First-principles data

[DFT-LDA] trigonal Hf2S4Se2Ti (P-3m1, No. 164): average DOS within approximately ±0.2 eV of the Fermi level = 0.130 states/eV per atom
[DFT (PBEsol)] orthorhombic NiY2Zn3 (Pmm2, No. 25), in the unit cell of La2NiZn3: mean NN distance = 2.674 Å, mean bond length between the Y site and its 12 nearest neighbours = 3.162 Å
[HSE06+BSE] rhombohedral LaO6Sn2Ta (R-3, No. 148): power reflection coefficient at 589 nm = 18.86 %, RI at 589 nm = 2.535
[r2SCAN meta-GGA] Co3Ga (Pm-3m), -2% biaxial strain in the (001) plane: average DOS within approximately ±0.2 eV of the Fermi level = 1.086 states/eV per atom, average electron speed at the Fermi level = 2.322 10⁵ m/s, spin polarisation in the vicinity of the Fermi level = -68.01 %, maximum spin magnetic moment on a single atom = 1.749 μB